Compound, Space group, Theory, Average distance d_avg from Na to the 12 nearest atoms [Å], Average distance d_avg from Li to the 12 nearest atoms [Å]
Cu₄LiNaK₂Se₄, "C2/m, no. 12", HSE06, 3.025, 3.004